CsTlO2 (space group R-3m, #166) (-2.25% biaxial strain in the (0001) plane) was studied in r2SCAN, where its (0001) out-of-plane strain equals 1.381 %.

Within HSE06, NaInSnF6 (space group P312) (-0.5% biaxial strain in the (0001) plane) is found to have a (0001) out-of-plane strain of 0.605 %.

Within HSE06, hexagonal CrSi2 (-1% biaxial strain in the (0001) plane) is found to have a (0001) out-of-plane strain of 0.528 %.

SnGe4Se4Te (space group R3m) (+0.75% biaxial strain in the (0001) plane) was studied in r2SCAN, where its (0001) out-of-plane strain equals -1.228 %.

Within r2SCAN, Si3Ge7 (space group R3m) (-2% biaxial strain in the (0001) plane) is found to have a (0001) out-of-plane strain of 0.732 %.

Within r2SCAN, HfTi2SiC4 (space group P3m1, #156) (+1.6% biaxial strain in the (0001) plane) is found to have a (0001) out-of-plane strain of -1.804 %.

Within r²SCAN+D3(BJ), Ca3Sb2S4Te2 (space group R-3m, #166) (+1.5% biaxial strain in the (0001) plane) is found to have a (0001) out-of-plane strain of -1.328 %.

Within r2SCAN, Cd4ZnS4Se (space group R3m, #160) (+1.2% biaxial strain in the (0001) plane) is found to have a (0001) out-of-plane strain of -1.007 %.

Within r²SCAN+D3(BJ), alpha-PtO2 (space group P63mc, #186) (+2% biaxial strain in the (0001) plane) is found to have a (0001) out-of-plane strain of -2.361 %.

Hf2TiSe6 (space group R-3, #148) (-1.5% biaxial strain in the (0001) plane) was studied in r²SCAN+D3(BJ), where its (0001) out-of-plane strain equals 0.677 %.

In6NP4As (space group R3, #146) (-1% biaxial strain in the (0001) plane) was studied in r2SCAN, where its (0001) out-of-plane strain equals 0.559 %.

Within r2SCAN, ilmenite NaNbO3 (-2% biaxial strain in the (0001) plane) is found to have a (0001) out-of-plane strain of 1.348 %.